Computed values

r2SCAN meta-GGA run on HgCdSSe [P3m1, trigonal], neutral Hg vacancy (V_Hg) (next to 3 S and 1 Se), 36-atom supercell finished: average displacement of first-nearest-neighbor atoms away from the defect site = -0.108 Å, max. displacement of host atoms = 0.236 Å
r2SCAN meta-GGA run on Fe4NbTi [F-43m, cubic], neutral Fe-on-Ti antisite defect (Fe_Ti), 24-atom supercell (remark: doubtful) finished: average displacement of first-nearest-neighbor atoms away from the defect site = -0.020 Å, max. displacement of host atoms = 0.078 Å
DFT (PBEsol) run on VGaMn3Se8 [R3m, rhombohedral], neutral Se vacancy (Vac_Se) (next to 3 Mn), 26-atom supercell (remark: doubtful) finished: average displacement of first-nearest-neighbor atoms away from the defect site = 0.096 Å, max. displacement of host atoms = 0.159 Å
r2SCAN meta-GGA run on W7Ta [R-3m, rhombohedral], neutral W vacancy (V_W) (site 3 of 3), 32-atom supercell finished: average displacement of first-nearest-neighbor atoms away from the defect site = -0.028 Å, max. displacement of host atoms = 0.080 Å
r2SCAN meta-GGA run on Al2Pt4ScY [P-6m2, hexagonal], neutral Pt vacancy (V_Pt) (next to 3 Al, 4 Pt, 3 Sc and 1 Y), 32-atom supercell finished: average displacement of first-nearest-neighbor atoms away from the defect site = -0.016 Å, max. displacement of host atoms = 0.135 Å
r2SCAN meta-GGA run on Ti2WTa3C6 [P-1, triclinic], neutral Ti vacancy (V_Ti), 24-atom supercell finished: average displacement of first-nearest-neighbor atoms away from the defect site = 0.048 Å, max. displacement of host atoms = 0.105 Å
r2SCAN meta-GGA run on TiSn3S6Se2 [C2], neutral S vacancy (site 1 of 3), 24-atom cell finished: average displacement of first-nearest-neighbor atoms away from the defect site = 0.065 Å, max. displacement of host atoms = 0.456 Å
r2SCAN meta-GGA run on Sn2Pb3MgTe6 [P-1, triclinic], neutral Te vacancy (V_Te) (next to 2 Mg, 3 Pb and 1 Sn), 36-atom supercell finished: average displacement of first-nearest-neighbor atoms away from the defect site = -0.094 Å, max. displacement of host atoms = 0.596 Å
r2SCAN meta-GGA run on Al8P3As4Sb [Pm, monoclinic], neutral P vacancy (V_P) (site 2 of 3), 64-atom supercell finished: average displacement of first-nearest-neighbor atoms away from the defect site = -0.137 Å, max. displacement of host atoms = 0.874 Å
r2SCAN meta-GGA run on Cu2PdSe4 [Imma, orthorhombic], neutral Se vacancy (V_Se) (next to 3 Cu and 1 Pd), 28-atom supercell finished: average displacement of first-nearest-neighbor atoms away from the defect site = 0.243 Å, max. displacement of host atoms = 0.552 Å
r2SCAN meta-GGA run on NiLaGe [P4/nmm, tetragonal], neutral Ge vacancy (V_Ge), 24-atom supercell finished: average displacement of first-nearest-neighbor atoms away from the defect site = 0.544 Å, max. displacement of host atoms = 0.550 Å
r2SCAN meta-GGA run on Al5CuMn4 [P4/mmm, tetragonal], neutral Al-on-Mn antisite defect (Al_Mn) (site 2 of 2), 40-atom supercell finished: average displacement of first-nearest-neighbor atoms away from the defect site = 0.054 Å, max. displacement of host atoms = 0.099 Å
r2SCAN meta-GGA run on Pd3Ni3Ag2Sn4 [P2/m], neutral Ag vacancy (site 2 of 2), 24-atom cell finished: average displacement of first-nearest-neighbor atoms away from the defect site = -0.038 Å, max. displacement of host atoms = 0.135 Å
r2SCAN meta-GGA run on Sn3Cu4Au [Pmm2, orthorhombic], neutral Sn-on-Au antisite defect (Sn_Au), 32-atom supercell finished: average displacement of first-nearest-neighbor atoms away from the defect site = 0.014 Å, max. displacement of host atoms = 0.086 Å
r2SCAN meta-GGA run on SnRu [Pm-3m, cubic], neutral Sn vacancy (V_Sn), 32-atom supercell finished: average displacement of first-nearest-neighbor atoms away from the defect site = 0.075 Å, max. displacement of host atoms = 0.128 Å
r2SCAN meta-GGA run on GaNiZr4 [I422, tetragonal], neutral Ga-on-Ni antisite defect (Ga_Ni), 24-atom supercell finished: average displacement of first-nearest-neighbor atoms away from the defect site = 0.037 Å, max. displacement of host atoms = 0.064 Å
r2SCAN meta-GGA run on BaHfS3 (barium hafnium sulfide) [Cmcm, orthorhombic], neutral Ba vacancy (V_Ba), 30-atom supercell finished: average displacement of first-nearest-neighbor atoms away from the defect site = 0.037 Å, max. displacement of host atoms = 0.156 Å
r²SCAN+rVV10 run on ReW3S2Se6 [Pm, monoclinic], neutral Se vacancy (V_Se) (site 5 of 6), 24-atom supercell finished: average displacement of first-nearest-neighbor atoms away from the defect site = 0.036 Å, max. displacement of host atoms = 0.264 Å
r2SCAN meta-GGA run on AuPt2Ba6 [P-31m, trigonal], neutral Pt vacancy (V_Pt), 27-atom supercell finished: average displacement of first-nearest-neighbor atoms away from the defect site = 0.157 Å, max. displacement of host atoms = 0.158 Å
DFT (PBEsol) run on Al2Ga4PAs5 [Pm, monoclinic], neutral Al vacancy (V_Al) (site 2 of 2), 24-atom supercell finished: average displacement of first-nearest-neighbor atoms away from the defect site = -0.293 Å, max. displacement of host atoms = 0.407 Å
r2SCAN meta-GGA run on MgH6Cu3O6Cl2 [P-3m1], neutral O vacancy, 36-atom cell finished: average displacement of first-nearest-neighbor atoms away from the defect site = -1.107 Å, max. displacement of host atoms = 1.262 Å
rVV10 run on Ga4In4S3Se5 [P3m1, trigonal], neutral S vacancy (V_S) (site 3 of 3), 48-atom supercell finished: average displacement of first-nearest-neighbor atoms away from the defect site = 0.452 Å, max. displacement of host atoms = 2.270 Å
r2SCAN meta-GGA run on Ir3Ca2O8 [R-3m, rhombohedral], neutral Ir vacancy (V_Ir), 26-atom supercell finished: average displacement of first-nearest-neighbor atoms away from the defect site = 0.260 Å, max. displacement of host atoms = 0.354 Å
r2SCAN meta-GGA run on LuY2La3O9 [P3m1, trigonal], neutral La vacancy (V_La) (site 2 of 3), 30-atom supercell finished: average displacement of first-nearest-neighbor atoms away from the defect site = 0.152 Å, max. displacement of host atoms = 0.248 Å